DFT results

* chalcopyrite CdGeP2 [I-42d], holes: PBEsol on HSE06 bands + SOC m*_cond ∥ a at T = 300 K 0.51 m_0, conductivity effective mass along the c axis at 300 K 0.24 m_0